First-principles data

When N trapped at a vacancy in Cu (space group Fm-3m) (N coordinated by 5 Cu) is calculated with DFT-r2SCAN, the shortest N-Cu distance is 1.89 Å and the distance of N from the nearest ideal Cu site (a vacated one) is 1.63 Å.